formula & symmetry & system & functional & remark & result \\
\hline
TiNbB4 & P6/mmm & spin-orbit: if heavy & isotropic Eliashberg theory in r2SCAN & - & isotropic Eliashberg T$_c$ (r2SCAN, SOC-corrected where applicable) 0.0 K \\
YLa$_2$ & Cmcm & spin-orbit: if heavy & isotropic Eliashberg theory in r2SCAN & relaxed again to a volume 8% larger than its try's & isotropic Eliashberg T$_c$ (r2SCAN, SOC-corrected where applicable) 6.7 K \\
TaNi2Pt & Pmn21 & spin-orbit: if heavy & Eliashberg theory (on r2SCAN's linear response, with PBEsol's spin-orbit correction) & - & isotropic Eliashberg T$_c$ (r2SCAN, SOC-corrected where applicable) 0.0 K; anisotropic Eliashberg T$_c$ (r2SCAN, with any spin-orbit correction) 0.0 K; r2SCAN electron-phonon coupling constant λ including any spin-orbit correction 0.22; α²F-weighted log-average phonon energy from r2SCAN, including any correction for SOC 16.9 meV; linear specific heat coefficient γ$_{el}$ (r2SCAN, incl. any SOC correction) 4.96 mJ/(mol K²); electron–phonon coupling constant times mean square phonon energy 84 meV² \\
Ni$_4$LiH$_5$ & I4/m & spin-orbit: if heavy & isotropic Eliashberg theory in r2SCAN & - & isotropic Eliashberg T$_c$ (r2SCAN, SOC-corrected where applicable) 2.0 K \\
Ru$_3$YB$_2$ & P6/mmm & spin-orbit: if heavy & isotropic Eliashberg theory in r2SCAN & - & isotropic Eliashberg T$_c$ (r2SCAN, SOC-corrected where applicable) 3.6 K \\
AlTc$_{16}$Zr$_4$Sc$_3$ & P3m1 & spin-orbit: if heavy & isotropic Eliashberg theory in r2SCAN & - & isotropic Eliashberg T$_c$ (r2SCAN, SOC-corrected where applicable) 14.5 K \\
VTi$_4$C$_5$ & I4/m & spin-orbit: if heavy & isotropic Eliashberg theory in r2SCAN & - & isotropic Eliashberg T$_c$ (r2SCAN, SOC-corrected where applicable) 1.5 K \\
NbSi2P4 & R3m & spin-orbit: if heavy & isotropic Eliashberg theory in r2SCAN & - & isotropic Eliashberg T$_c$ (r2SCAN, SOC-corrected where applicable) 11.7 K \\
Ti3MoC4 & Cmmm & spin-orbit: if heavy & isotropic Eliashberg theory in r2SCAN & - & isotropic Eliashberg T$_c$ (r2SCAN, SOC-corrected where applicable) 9.2 K \\
Ca3SbO & Pm-3m & spin-orbit: if heavy & Eliashberg theory (on r2SCAN's linear response, with PBEsol's spin-orbit correction) & - & isotropic Eliashberg T$_c$ (r2SCAN, SOC-corrected where applicable) 0.2 K; anisotropic Eliashberg T$_c$ (r2SCAN, with any spin-orbit correction) 0.3 K; total EPC strength 0.39; logarithmically averaged phonon energy ħω_log 17.0 meV; linear specific heat coefficient γ$_{el}$ (r2SCAN, incl. any SOC correction) 8.67 mJ/(mol K²); defect-free London length λ$_L$ calculated with r2SCAN, including the spin-orbit correction if any 67 nm \\
Zr3Nb2MoO & Fd-3m & spin-orbit: if heavy & isotropic Eliashberg theory in r2SCAN & - & isotropic Eliashberg T$_c$ (r2SCAN, SOC-corrected where applicable) 1.2 K \\
ScBeB2 & P-3m1 & spin-orbit: if heavy & isotropic Eliashberg theory in r2SCAN & - & isotropic Eliashberg T$_c$ (r2SCAN, SOC-corrected where applicable) 4.0 K \\
TiSc$_2$C$_3$ & P$\bar{3}$m1 & spin-orbit: if heavy & isotropic Eliashberg theory in r2SCAN & - & isotropic Eliashberg T$_c$ (r2SCAN, SOC-corrected where applicable) 3.7 K \\
rock-salt NbC & Fm$\bar{3}$m & spin-orbit: if heavy & isotropic Eliashberg theory in r2SCAN & - & isotropic Eliashberg T$_c$ (r2SCAN, SOC-corrected where applicable) 16.3 K \\
Pt$_8$Ti & I4/mmm & spin-orbit: if heavy & Eliashberg theory (on r2SCAN's linear response, with PBEsol's spin-orbit correction) & - & isotropic Eliashberg T$_c$ (r2SCAN, SOC-corrected where applicable) 0.0 K; anisotropic Eliashberg T$_c$ (r2SCAN, with any spin-orbit correction) 0.1 K; r2SCAN electron-phonon coupling constant λ including any spin-orbit correction 0.36; α²F-weighted log-average phonon energy from r2SCAN, including any correction for SOC 12.8 meV; linear specific heat coefficient γ$_{el}$ (r2SCAN, incl. any SOC correction) 27.14 mJ/(mol K²); electron–phonon coupling constant times mean square phonon energy 78 meV² \\
Ir$_6$WV & P$\bar{6}$m2 & spin-orbit: if heavy & Eliashberg theory (on r2SCAN's linear response, with PBEsol's spin-orbit correction) & - & isotropic Eliashberg T$_c$ (r2SCAN, SOC-corrected where applicable) 0.0 K; anisotropic Eliashberg T$_c$ (r2SCAN, with any spin-orbit correction) 0.0 K; r2SCAN electron-phonon coupling constant λ including any spin-orbit correction 0.31; α²F-weighted log-average phonon energy from r2SCAN, including any correction for SOC 19.5 meV; linear specific heat coefficient γ$_{el}$ (r2SCAN, incl. any SOC correction) 11.19 mJ/(mol K²); electron–phonon coupling constant times mean square phonon energy 133 meV² \\
GaMo$_2$B & P6$_3$/mmc & spin-orbit: if heavy & isotropic Eliashberg theory in r2SCAN & - & isotropic Eliashberg T$_c$ (r2SCAN, SOC-corrected where applicable) 0.0 K \\
Nb$_2$CN & P6$_3$/mmc & spin-orbit: if heavy & isotropic Eliashberg theory in r2SCAN & - & isotropic Eliashberg T$_c$ (r2SCAN, SOC-corrected where applicable) 7.1 K \\
Sc$_4$O$_3$N & Pm$\bar{3}$m & spin-orbit: if heavy & isotropic Eliashberg theory in r2SCAN & - & isotropic Eliashberg T$_c$ (r2SCAN, SOC-corrected where applicable) 4.6 K \\
SiB$_4$P$_3$ & P$\bar{4}$3m & spin-orbit: if heavy & isotropic Eliashberg theory in r2SCAN & - & isotropic Eliashberg T$_c$ (r2SCAN, SOC-corrected where applicable) 5.9 K \\
9R Li & R$\bar{3}$m & - & isotropic Eliashberg theory in r2SCAN & - & isotropic Eliashberg T$_c$ (r2SCAN, SOC-corrected where applicable) 0.2 K \\
Sc$_8$O$_5$N & Pmmm & spin-orbit: if heavy & isotropic Eliashberg theory in r2SCAN & - & isotropic Eliashberg T$_c$ (r2SCAN, SOC-corrected where applicable) 1.2 K \\
Nb$_2$TiC$_3$ & Immm & - & isotropic Eliashberg theory in r2SCAN & - & isotropic Eliashberg T$_c$ (r2SCAN, SOC-corrected where applicable) 7.4 K \\
Be$_2$NiY & R$\bar{3}$m & spin-orbit: if heavy & isotropic Eliashberg theory in r2SCAN & - & isotropic Eliashberg T$_c$ (r2SCAN, SOC-corrected where applicable) 1.4 K \\